Q: What does PET-OMat-S (machine-learned potential) give for VPtNi₂Si₄ (space group Pm, no. 6)?
A: The arithmetic mean of the Voigt and Reuss shear moduli is 46.43 GPa, the E_VRH is 126.9 GPa, the Poisson's ratio (Hill) is 0.366, the longitudinal sound speed in the polycrystalline material is 5.575 km/s, the shear sound speed (polycrystalline) is 2.560 km/s and the Debye temperature from elastic constants is 356.9 K.

Task: estimate the MACE-MPA-0 (machine-learned potential) result for ordered Al₁.₅Ga₀.₅Se₃ (space group R3, no. 146).
Answer: arithmetic mean of the Voigt and Reuss shear moduli 25.38 GPa, E_VRH 67.50 GPa, stiffness matrix element C11 111.4 GPa, stiffness matrix element C12 56.62 GPa, stiffness matrix element C13 36.16 GPa and stiffness matrix element C33 115.0 GPa

Q: What does r2SCAN give for C40 WSi₂?
A: The arithmetic mean of the Voigt and Reuss shear moduli is 165.9 GPa, the E_VRH is 403.9 GPa, the stiffness matrix element C11 is 465.8 GPa, the stiffness matrix element C12 is 82.53 GPa, the stiffness matrix element C13 is 149.4 GPa and the stiffness matrix element C33 is 448.6 GPa.
Experimentally, WSi2 (I4/mmm) has a shear modulus of 204 GPa and a Young's modulus of 467.9 GPa.

Task: estimate the PET-OMAD-S (machine-learned potential) result for Au₂In₃Ag (space group R3m, no. 160).
Answer: arithmetic mean of the Voigt and Reuss shear moduli 8.13 GPa, E_VRH 23.53 GPa, stiffness matrix element C11 89.32 GPa, stiffness matrix element C12 68.02 GPa, stiffness matrix element C13 64.38 GPa and stiffness matrix element C33 89.54 GPa

Q: What does MACE-MPA-0 (machine-learned potential) give for SrPbTi₂O₆ (space group Cmcm, no. 63)?
A: The arithmetic mean of the Voigt and Reuss shear moduli is 86.27 GPa, the E_VRH is 222.2 GPa, the maximum phonon frequency at Γ (simulation cell) is 768.1 cm^-1, the Poisson's ratio (Hill) is 0.288, the longitudinal sound speed in the polycrystalline material is 6.675 km/s and the shear sound speed (polycrystalline) is 3.642 km/s.

Task: estimate the PET-MAD-S 1.6 (machine-learned potential) result for ordered KPbP₀.₅Sb₀.₅ (space group P3m1, no. 156).
Answer: arithmetic mean of the Voigt and Reuss shear moduli 15.39 GPa, E_VRH 38.16 GPa, stiffness matrix element C11 44.46 GPa, stiffness matrix element C12 14.69 GPa, stiffness matrix element C13 15.90 GPa and stiffness matrix element C33 38.27 GPa

Task: estimate the PET-OMat-S (machine-learned potential) result for EuSiN₂ (space group P3m1, no. 156).
Answer: arithmetic mean of the Voigt and Reuss shear moduli 67.34 GPa, E_VRH 168.7 GPa, stiffness matrix element C11 174.0 GPa, stiffness matrix element C12 56.37 GPa, stiffness matrix element C13 75.64 GPa and stiffness matrix element C33 298.6 GPa

Q: What does PET-OMAD-S (machine-learned potential) give for open-framework Si (Si24)?
A: The arithmetic mean of the Voigt and Reuss shear moduli is 43.35 GPa, the E_VRH is 109.7 GPa, the Poisson's ratio (Hill) is 0.265, the HV (empirical estimate) is 6.546 GPa, the longitudinal sound speed in the polycrystalline material is 7.921 km/s and the shear sound speed (polycrystalline) is 4.476 km/s.
Experimentally, Si (Fd-3m) has a longitudinal speed of sound of 9 km/s (293 K). Experimentally, Si (cubic, Fd-3m) has a Poisson's ratio of 0.28, a Knoop hardness of 1150 kgf/mm² (298 K) and a transverse speed of sound of 5.3 km/s. Experimentally, Si (diamond, Fd-3m) has a shear modulus of 67 GPa (298 K, in the (111) plane). Experimentally, Si (phase not stated) has a Young's modulus of 160 GPa (membrane material).

Task: estimate the EAM (force field) result for FePt2Pd (space group P4/mmm) (remark: not the ground state).
Answer: arithmetic mean of the Voigt and Reuss shear moduli 73.90 GPa, E_VRH 202.5 GPa, stiffness matrix element C11 319.7 GPa, stiffness matrix element C12 226.2 GPa, stiffness matrix element C13 230.0 GPa and stiffness matrix element C33 331.0 GPa

Task: estimate the MACE-MPA-0+D3(BJ) (machine-learned potential) result for ordered In₀.₅Ga₀.₅Se (space group R3m, no. 160).
Answer: arithmetic mean of the Voigt and Reuss shear moduli 19.90 GPa, E_VRH 49.94 GPa, stiffness matrix element C11 77.95 GPa, stiffness matrix element C12 26.85 GPa, stiffness matrix element C13 12.48 GPa and stiffness matrix element C33 54.55 GPa

Task: estimate the PBEsol result for rock-salt CdS.
Answer: arithmetic mean of the Voigt and Reuss shear moduli 38.32 GPa, E_VRH 99.93 GPa, stiffness matrix element C11 144.8 GPa, stiffness matrix element C12 55.00 GPa, stiffness matrix element C44 34.47 GPa and Poisson's ratio (Hill) 0.304
As measured, CdS (P63mc) has a Young's modulus of 45 GPa. As measured, CdS (hexagonal, P63mc) has a shear modulus of 15 GPa (polycrystal, 293 K) and a Poisson's ratio of 0.38 (polycrystal, 293 K).

Q: What does MACE-MPA-0+D3(BJ) (machine-learned potential) give for ordered AlIn₀.₅Ga₀.₅O₃ (space group P3̄m1, no. 164)?
A: The arithmetic mean of the Voigt and Reuss shear moduli is 91.92 GPa, the E_VRH is 238.6 GPa, the stiffness matrix element C11 is 299.5 GPa, the stiffness matrix element C12 is 167.4 GPa, the stiffness matrix element C13 is 125.1 GPa and the stiffness matrix element C33 is 335.1 GPa.

Q: What does PET-OMat-S (machine-learned potential) give for CoPtSi2 (space group P4mm)?
A: The arithmetic mean of the Voigt and Reuss shear moduli is 66.79 GPa, the E_VRH is 179.4 GPa, the Poisson's ratio (Hill) is 0.343, the longitudinal sound speed in the polycrystalline material is 5.328 km/s, the shear sound speed (polycrystalline) is 2.604 km/s and the Debye temperature from elastic constants is 369.6 K.

Task: estimate the EAM (force field) result for AuPd₄ (space group R3̄m, no. 166).
Answer: arithmetic mean of the Voigt and Reuss shear moduli 42.43 GPa, E_VRH 118.2 GPa, stiffness matrix element C11 252.4 GPa, stiffness matrix element C12 155.5 GPa, stiffness matrix element C13 144.1 GPa and stiffness matrix element C33 271.7 GPa

Task: estimate the PET-OMat-S (machine-learned potential) result for HfZrTi2Si4 (space group Pm).
Answer: arithmetic mean of the Voigt and Reuss shear moduli 89.23 GPa and E_VRH 221.9 GPa

Q: What does PET-OMat-S (machine-learned potential) give for ordered Ta₀.₅Nb₀.₅Ru (space group P4/mmm, no. 123)?
A: The arithmetic mean of the Voigt and Reuss shear moduli is 75.08 GPa, the E_VRH is 202.7 GPa, the stiffness matrix element C11 is 353.9 GPa, the stiffness matrix element C12 is 148.7 GPa, the stiffness matrix element C13 is 176.5 GPa and the stiffness matrix element C33 is 312.0 GPa.